perovskite MoCaO3, bands: r2scan, kelvin: 600
functional: r²SCAN+DMFT on the frontier bands at 600 K, paramagnetic
screened local moment along a single axis in paramagnetic frontier-band DMFT: 0.9 Bohr magnetons